Calculated properties

[Al(C<sub>2</sub>F<sub>3</sub>O<sub>2</sub>)(H<sub>2</sub>O)<sub>5</sub>]²⁺(aq), octahedral, singlet, ligand bound by 1 carboxyl O; ligand, in any protonation state: trifluoroacetate by B3LYP-D4/C-PCM with 12 explicit outer waters => mean coordination bond length ⟨Al–O(carboxyl)⟩ 1.917 Å, average Al–O distance to the coordinated water molecules 1.905 Å, hydrogen-bond number N<sub>HB</sub> (donor: solute, acceptor: outer waters) 9, n<sub>HB</sub> accepted from outer-shell waters 1
[Al(C<sub>5</sub>H<sub>8</sub>NO<sub>4</sub>)(OH)(H<sub>2</sub>O)<sub>4</sub>]+ (solvent: water), octahedral, singlet, ligand bound by 1 carboxyl O, protonated at amine N; ligand, in any protonation state: L-glutamate by B3LYP-D4/C-PCM with 12 explicit outer waters => mean coordination bond length ⟨Al–O(carboxyl)⟩ 1.938 Å, Al–O(H) bond length (avg.) 1.831 Å, average Al–O distance to the coordinated water molecules 1.929 Å, hydrogen-bond number N<sub>HB</sub> (donor: solute, acceptor: outer waters) 7, n<sub>HB</sub> accepted from outer-shell waters 6
aqueous [Al(C2H3O2)2(H2O)4]⁺, octahedral, singlet, ligand bound by 2 carboxyl O; ligand, in any protonation state: acetate by B3LYP-D4/C-PCM with 12 explicit outer waters => mean coordination bond length ⟨Al–O(carboxyl)⟩ 1.888 Å, average Al–O distance to the coordinated water molecules 1.926 Å, hydrogen-bond number N<sub>HB</sub> (donor: solute, acceptor: outer waters) 6, n<sub>HB</sub> accepted from outer-shell waters 5
aqueous [Al(C<sub>10</sub>H<sub>12</sub>N<sub>2</sub>O<sub>8</sub>)]⁻ ion, octahedral, singlet, ligand bound by 2 amine N and 4 carboxyl O; ligand, in any protonation state: ethylenediaminetetraacetate by B3LYP-D4/C-PCM with 12 explicit outer waters => mean coordination bond length ⟨Al–O(carboxyl)⟩ 1.877 Å, avg. d(Al–N_amine) 2.079 Å, hydrogen-bond number N<sub>HB</sub> (donor: solute, acceptor: outer waters) 0.00, n<sub>HB</sub> accepted from outer-shell waters 9